PBEsol run on β-quartz silicon(IV) oxide finished: total energy with respect to the P3121 structure = 9.99 meV atom⁻¹
LDA run on orthorhombic elemental selenium [Pbam, No. 55] (remark: doubtful: it includes the strain energy of another functional's geometry) finished: total energy with respect to the P3121 structure = 64.32 meV atom⁻¹
revPBE run on cubic beryllium difluoride [Fm-3m, No. 225] (remark: doubtful: it includes the strain energy of another functional's geometry) finished: total energy with respect to the P3121 structure = 971.6 meV atom⁻¹
r2SCAN run on hexagonal titanium(IV) oxide [P6222, No. 180] (remark: doubtful: it includes the strain energy of another functional's geometry) finished: total energy with respect to the P3121 structure = 0.14 meV atom⁻¹